{"formula": "bare W(110)", "case": "reaction C2H3O2* → CH3* + CO2 at a full inhibitor layer of acetic acid (bound by AcOH → C2H3O2* + ½ H2; 7.4 per nm²), 1.48 nm² cell", "xc": "rev-vdW-DF2//r2SCAN+rVV10", "remark": "r2SCAN+rVV10 missed its lab check on layers' densities and losses", "ΔE_r (products adsorbed on the surface) [eV]": 2.96, "energy of reaction to the separated products [eV]": 2.69, "byproduct desorption energy, E_des [eV]": -0.28}
{"formula": "SiBr₂N(CH₃)₂* → SiBrN(CH₃)₂* + Br* on the Si-terminated TaSi₂(10-12) surface", "xc": "optB88-vdW//rev-vdW-DF2", "remark": "not checked against measurements", "reaction energy with each species adsorbed separately [eV]": -0.29}
{"formula": "reaction SiCH3* + H* → CH4* + Si* on Si-terminated TiSi(210) (axes b < c < a)", "xc": "rev-vdW-DF2", "remark": "not checked against measurements", "reaction energy with each species adsorbed separately [eV]": -0.14}
{"formula": "otherwise H-covered 4H-SiC(0001) with bilayer steps", "case": "reaction SiHCl3(g) → SiHCl2* + Cl* (dissociative adsorption) at two neighbouring atoms of a step's edge (bare C and bare C), 2.62 nm² cell", "xc": "r2SCAN+rVV10", "remark": "not checked against measurements", "energy of reaction, from isolated reactants to product [eV]": -1.36}